Computed values

formula	symmetry	theory	result
CdHg3ZnSe5	R3m	DFT (PBEsol)	shear modulus (Hill average) 15.87 GPa; Young's modulus (Hill average) 43.31 GPa; elastic constant C11 77.27 GPa; elastic constant C12 41.28 GPa; elastic constant C13 38.39 GPa; elastic constant C33 88.77 GPa
tetragonal zirconium molybdenum nickel germanide ZrMoNi₂Ge₄	P4mm	MACE-MPA-0 (machine-learned potential)	shear modulus (Hill average) 66.23 GPa; Young's modulus (Hill average) 170.0 GPa; elastic constant C11 212.3 GPa; elastic constant C12 123.3 GPa; elastic constant C13 103.8 GPa; elastic constant C33 137.9 GPa
orthorhombic HfZrAs₂S₂	Imm2	PET-MAD-S 1.6 (machine-learned potential)	shear modulus (Hill average) 56.86 GPa; Young's modulus (Hill average) 143.0 GPa; Poisson's ratio (Hill average) 0.258; longitudinal speed of sound in a polycrystal 5.009 km/s; transverse speed of sound in a polycrystal 2.862 km/s; elastic Debye temperature 353.1 K
rhombohedral aluminum indium sulfide AlInS₂	R3̄m	MACE-MPA-0 (machine-learned potential)	shear modulus (Hill average) 15.39 GPa; Young's modulus (Hill average) 42.02 GPa; elastic constant C11 105.8 GPa; elastic constant C12 41.65 GPa; elastic constant C13 19.79 GPa; elastic constant C33 96.14 GPa
tetragonal Ba₂OTe	P4/nmm	DFT (r2SCAN)	shear modulus (Hill average) 16.89 GPa; Young's modulus (Hill average) 44.19 GPa; elastic constant C11 62.57 GPa; elastic constant C12 46.86 GPa; elastic constant C13 14.24 GPa
In3Ga3AlSb7	R3m	DFT (PBEsol)	shear modulus (Hill average) 24.35 GPa; Young's modulus (Hill average) 62.30 GPa; elastic constant C11 82.15 GPa; elastic constant C12 31.14 GPa; elastic constant C13 26.49 GPa; elastic constant C33 91.11 GPa
Rb2HgGeSe4	I-42m	PET-OMAD-S (machine-learned potential)	shear modulus (Hill average) 10.25 GPa; Young's modulus (Hill average) 26.46 GPa; elastic constant C11 36.29 GPa; elastic constant C12 11.94 GPa; elastic constant C13 7.98 GPa; elastic constant C33 65.75 GPa
SrCaAuSb	F-43m	PET-OMAD-S (machine-learned potential)	shear modulus (Hill average) 22.39 GPa; Young's modulus (Hill average) 57.61 GPa; elastic constant C11 89.78 GPa; elastic constant C12 22.56 GPa; elastic constant C44 16.96 GPa; Poisson's ratio (Hill average) 0.286
orthorhombic Nb₂VMn₃Al₆ intermetallic	Imm2	DFT (PBEsol)	shear modulus (Hill average) 61.06 GPa; Young's modulus (Hill average) 164.1 GPa; highest zone-centre vibration of the computed cell 419.9 cm⁻¹; energy of mixing from VMnAl2 and NbMnAl2 in the F-43m structure 1.336 meV/atom; Poisson's ratio (Hill average) 0.344; longitudinal speed of sound in a polycrystal 6.661 km/s
tetragonal InPO₄ (indium(III) phosphate)	I4₁/amd	PET-OMAD-S (machine-learned potential)	shear modulus (Hill average) 62.34 GPa; Young's modulus (Hill average) 164.1 GPa; elastic constant C11 236.1 GPa; elastic constant C12 41.34 GPa; elastic constant C13 125.6 GPa; elastic constant C33 384.5 GPa
rhombohedral Ga₅B₃Sb₈	R3m	PET-MAD-S 1.6 (machine-learned potential)	shear modulus (Hill average) 39.00 GPa; Young's modulus (Hill average) 96.67 GPa; elastic constant C11 113.0 GPa; elastic constant C12 33.49 GPa; elastic constant C13 31.10 GPa; elastic constant C33 141.2 GPa
hexagonal lanthanum tantalum silicide LaTaSi₃	P6₃/mmc	PET-OMAD-S (machine-learned potential)	shear modulus (Hill average) 69.47 GPa; Young's modulus (Hill average) 175.6 GPa; elastic constant C11 237.3 GPa; elastic constant C12 94.69 GPa; elastic constant C13 58.05 GPa; elastic constant C33 223.5 GPa